First-principles data

At the r2SCAN molecular dynamics level, one impact of a neutral 15 eV Ar atom on Cl-dosed clean Cu(111), 9.1 Cl atoms/nm² (perpendicular incidence, impact site 0.1 Å from the centre of the largest hollow among the top atoms, path missing Cu (0.5 Å below the top) by 0.09 Å and Cu (2.5 Å below the top) by 1.39 Å, slab temperature 0 K, depth origin at the host's highest atom, increasing downward) (remark: one trajectory, not a mean) shows a distance from the projectile to its nearest atom (at 79.6 fs) of 3.22 Å, a distance from the projectile to its nearest atom (at 98.3 fs) of 3.41 Å, a distance from the projectile to its nearest atom (at 116.6 fs) of 3.71 Å and a distance from the projectile to its nearest atom (at 134.8 fs) of 4.09 Å.

According to r2SCAN molecular dynamics, one impact of a neutral 25 eV Xe atom on Cl-terminated Si0.5Ge0.5(100)-(2×1) (one Cl per dimer atom) (normal incidence at 0 K, aimed 0.1 Å off the highest Si, the path missing an Cl 1.9 Å above the top by 0.64 Å and a top-level Si by 0.10 Å, z measured downward from the host's highest atom, negative above it) (remark: one trajectory, not a mean) has a distance from the projectile to its nearest atom (at 1.3 fs) of 4.08 Å, a distance from the projectile to its nearest atom (at 11.6 fs) of 3.46 Å, a distance from the projectile to its nearest atom (at 22.3 fs) of 2.84 Å, a distance from the projectile to its nearest atom (at 33.4 fs) of 2.30 Å, a distance from the projectile to its nearest atom (at 43.3 fs) of 2.11 Å and a distance from the projectile to its nearest atom (at 46.2 fs) of 2.14 Å.

According to r2SCAN molecular dynamics, one impact of a neutral 25 eV Xe atom on a-SiO2 with 1.4 free OH/nm² (θ = 0° from the surface normal, impact parameter b = 0.34 Å (O, depth 0.6 Å) and 1.46 Å (Si, depth 1.2 Å), T_slab = 0 K, depth = 0 at the topmost host atom, negative above) (remark: one trajectory, not a mean; a learned potential made the glass) has a distance from the projectile to its nearest atom (at 1.3 fs) of 3.73 Å, a distance from the projectile to its nearest atom (at 11.8 fs) of 3.10 Å, a distance from the projectile to its nearest atom (at 22.3 fs) of 2.51 Å, a distance from the projectile to its nearest atom (at 34.3 fs) of 2.11 Å, a distance from the projectile to its nearest atom (at 37.3 fs) of 2.11 Å and a distance from the projectile to its nearest atom (at 47.8 fs) of 2.33 Å.

At the r2SCAN molecular dynamics level, one impact of a neutral 25 eV Ar atom on Si(111) surface terminated by one H per top-layer Si, after replacement of 5.2 per nm² of the H by Cl (normal incidence at 0 K, aimed 0.1 Å off the highest Si, the path missing an H 1.5 Å above the top by 0.10 Å and a top-level Si by 0.10 Å, z measured downward from the host's highest atom, negative above it) (remark: one trajectory, not a mean) shows a distance from the projectile to its nearest atom (at 35.1 fs) of 1.96 Å, a distance from the projectile to its nearest atom (at 46.5 fs) of 1.57 Å, a distance from the projectile to its nearest atom (at 110 fs) of 3.14 Å, a distance from the projectile to its nearest atom (at 193.6 fs) of 2.84 Å, a distance from the projectile to its nearest atom (at 268.4 fs) of 3.38 Å and a distance from the projectile to its nearest atom (at 308 fs) of 3.98 Å.

At the r2SCAN molecular dynamics level, one impact of a neutral 25 eV Ar atom on bare amorphous Al2O3 (0° incidence, aimed 0.1 Å from the midpoint of the widest opening between the uppermost atoms, line of flight 0.60 Å from an O atom lying 1.6 Å beneath the top and 1.78 Å from an Al atom lying 1.7 Å beneath the top, T_slab = 0 K, depths below the topmost host atom (negative above)) (remark: one trajectory, not a mean; a learned potential made the glass) shows a distance from the projectile to its nearest atom (at 1.2 fs) of 3.35 Å, a distance from the projectile to its nearest atom (at 7.1 fs) of 2.71 Å, a distance from the projectile to its nearest atom (at 13.1 fs) of 2.11 Å, a distance from the projectile to its nearest atom (at 19.6 fs) of 1.70 Å, a distance from the projectile to its nearest atom (at 21.2 fs) of 1.69 Å and a distance from the projectile to its nearest atom (at 29.7 fs) of 2.11 Å.

At the r2SCAN molecular dynamics level, one impact of a neutral 25 eV Ar atom on fluorinated monoclinic HfO2(-111), with 18.3 F per nm² (incident at 30° from the normal, on a line that passes 1.72 Å from F 1.0 Å above the top and 1.09 Å from Hf 0.5 Å below the top, slab at 0 K, depths below the host's highest atom, negative above it) (remark: one trajectory, not a mean) shows a distance from the projectile to its nearest atom (at 1.2 fs) of 3.24 Å, a distance from the projectile to its nearest atom (at 7.1 fs) of 2.72 Å, a distance from the projectile to its nearest atom (at 13 fs) of 2.27 Å, a distance from the projectile to its nearest atom (at 19 fs) of 2.00 Å, a distance from the projectile to its nearest atom (at 25.1 fs) of 2.06 Å and a distance from the projectile to its nearest atom (at 31.5 fs) of 1.94 Å.

According to r2SCAN molecular dynamics, one impact of a neutral 25 eV Ne atom on structurally rearranged amorphous Si3N4 surface bearing NH2 and NH groups (θ = 0° from the surface normal, impact parameter b = 1.12 Å (N, depth 4.2 Å) and 0.41 Å (Si, depth 5.2 Å), T_slab = 0 K, depth = 0 at the topmost host atom, negative above) (remark: one trajectory, not a mean; a learned potential made the glass) has a distance from the projectile to its nearest atom (at 26.4 fs) of 1.66 Å, a distance from the projectile to its nearest atom (at 31.5 fs) of 1.62 Å, a distance from the projectile to its nearest atom (at 36.5 fs) of 1.37 Å, a distance from the projectile to its nearest atom (at 46.9 fs) of 1.79 Å, a distance from the projectile to its nearest atom (at 73.9 fs) of 2.01 Å and a distance from the projectile to its nearest atom (at 115.9 fs) of 1.73 Å.

According to r2SCAN molecular dynamics, one impact of a neutral 15 eV Ar atom on pristine (100) facet of TiN (incidence angle 0° from the normal, aimed 0.1 Å from the highest Ti, line passing an Ti (depth 0.2 Å) at 0.10 Å and an N (depth 2.2 Å) at 0.10 Å, 0 K, depths below the host's topmost atom, negative if above) (remark: one trajectory, not a mean) has a distance from the projectile to its nearest atom (at 59.7 fs) of 2.87 Å, a distance from the projectile to its nearest atom (at 79.3 fs) of 3.13 Å, a distance from the projectile to its nearest atom (at 99 fs) of 3.12 Å, a distance from the projectile to its nearest atom (at 115.8 fs) of 3.34 Å, a distance from the projectile to its nearest atom (at 132.6 fs) of 3.82 Å and a distance from the projectile to its nearest atom (at 152.3 fs) of 4.66 Å.

According to r2SCAN molecular dynamics, one impact of a neutral 15 eV Ar atom on p(2×2) asymmetric-dimer model of clean Ge(100) (normal incidence aimed 1.00 Å from one Ge and 1.57 Å from another, these lying 1.6 Å and 3.0 Å below the top respectively, slab at 0 K, host's highest atom as depth zero with negative values above it) (remark: one trajectory, not a mean) has a distance from the projectile to its nearest atom (at 44 fs) of 1.92 Å, a distance from the projectile to its nearest atom (at 56.1 fs) of 2.48 Å, a distance from the projectile to its nearest atom (at 79.5 fs) of 2.43 Å, a distance from the projectile to its nearest atom (at 135.7 fs) of 2.70 Å, a distance from the projectile to its nearest atom (at 180.7 fs) of 3.36 Å and a distance from the projectile to its nearest atom (at 210.6 fs) of 4.04 Å.